Within PBE, cubic YTa4Se4S4 in F-43m, cubic is found to have a net magnetic moment of 0.00 μB/atom.
hexagonal BaCaPb in P-62m, hexagonal was studied in r2SCAN, where its net magnetic moment equals 0.00 μB/atom.
tetragonal ScInSn2 in P4/mmm, tetragonal was studied in r2SCAN, where its net magnetic moment equals 0.00 μB/atom.
Within r2SCAN, rhombohedral Ca4NiO5 in R-3m, rhombohedral (remark: the magnetic order is undecided) is found to have a net magnetic moment of 0.20 μB/atom.
Within r2SCAN, orthorhombic cesium cyanate in Ima2, orthorhombic is found to have a net magnetic moment of 0.00 μB/atom.
Ca2MnAs2 in Cmc21 was studied in r2SCAN, where its net magnetic moment equals 0.00 μB/atom.
rhombohedral Ta2FeB7 in R-3m, rhombohedral was studied in r2SCAN, where its net magnetic moment equals 0.00 μB/atom.
TiTaZn in P4/nmm was studied in r2SCAN, where its net magnetic moment equals 0.00 μB/atom.
orthorhombic WFeSi in Cmcm, orthorhombic was studied in r2SCAN, where its net magnetic moment equals 0.00 μB/atom.
trigonal nickel indium sulfide in P-3m1, trigonal was studied in r2SCAN+rVV10, where its net magnetic moment equals 0.00 μB/atom.
hexagonal ordered Sr0.5Ca0.5AuP in P6_3/mmc, hexagonal was studied in r2SCAN, where its net magnetic moment equals 0.00 μB/atom.
rhombohedral NaVF6 in R-3, rhombohedral was studied in r2SCAN+rVV10, where its net magnetic moment equals 0.00 μB/atom.
Within r2SCAN, tetragonal HfCoBC in P4/nmm, tetragonal (remark: the magnetic order is undecided) is found to have a net magnetic moment of 0.03 μB/atom.
monoclinic Ir3As2P4 in P2_1/c, monoclinic was studied in r2SCAN, where its net magnetic moment equals 0.00 μB/atom.
alpha-lanthanum sesquisulfide was studied in r2SCAN, where its net magnetic moment equals 0.00 μB/atom.
Within r2SCANh, orthorhombic Na4SiSe4 in Pnma, orthorhombic is found to have a net magnetic moment of 0.00 μB/atom.